Simulation summary

1. BaSrSnTe3 (space group C2): hybrid DFT (HSE06) calculated band gap 2.07 eV
2. AuCoF<sub>6</sub> (space group No. 2), 2D sheet, 2-layer stack: DFT (r2SCAN) ionization energy 8.73 eV
3. Co<sub>3</sub>AgCu<sub>3</sub> (space group No. 160): DFT (LDA) magnetic moment 0.69 μB per atom
4. A15 V<sub>3</sub>Ge (space group No. 223), Mo<sub>V</sub>, doped with 16.7% molybdenum: LAK density of states within about 0.4 eV of the Fermi level 0.987 states/eV per atom
5. Ru<sub>2</sub>Ni<sub>3</sub>Al<sub>3</sub>Si<sub>2</sub> (space group No. 38): revTPSS density of states within about 0.4 eV of the Fermi level 0.328 states/eV per atom
6. ZrNb<sub>2</sub>WN<sub>4</sub> (space group No. 156): BLYP (remark: doubtful: it includes the strain energy of another functional's geometry) formation energy -1.05 eV per atom
7. Y<sub>6</sub>Bi<sub>5</sub>Te(0 1 0) slab (space group No. 12), thickness t = 19.8 Å: hybrid DFT (HSE06) calculated band gap 0.00 eV
8. V<sub>5</sub>B<sub>2</sub>C (space group No. 140), neutral B<sub>i</sub>, periodic cell with 32 atoms: hybrid DFT (HSE06) density of states within about 0.4 eV of the Fermi level 0.242 states/eV per atom
9. RaMg2S3 (space group Immm), Bi substituting for S (6-fold site), 1 in 27: DFT-PBEsol calculated widest gap near the Fermi level 0.911 eV, calculated gap between filled and empty levels 0.136 eV
10. Ir3Ni3GeSi5 (space group Pmm2): DFT-PBEsol formation energy -0.49 eV per atom
11. YPt4Ge, (001) film, about 14 Å thick (on the ordered crystal's own axes), with La for the outermost Y: MVS work function 3.09 eV
12. Pt<sub>8</sub>PdCu<sub>2</sub>(1 0 0) slab (space group No. 12), thickness t = 13.4 Å: r2SCAN+rVV10 work function 5.19 eV
13. MgVCo2 (space group P4/mmm): DFT-PBEsol longitudinal speed of sound in a polycrystal 6.078 km/s, transverse speed of sound in a polycrystal 3.335 km/s, elastic Debye temperature 476.7 K
14. Ni3Sn2Sb (space group Cmcm), (110) surface, 17.7 Å film: DFT (r2SCAN) calculated band gap 0.00 eV
15. Y<sub>2</sub>MnSe<sub>4</sub> (space group No. 227): GW (G0W0 from r2SCAN) calculated widest gap near the Fermi level 1.821 eV, calculated gap between filled and empty levels 1.821 eV
16. ScZrNi<sub>2</sub> (space group No. 225), neutral V<sub>Sc</sub>, periodic cell with 32 atoms: mBEEF density of states within about 0.4 eV of the Fermi level 0.760 states/eV per atom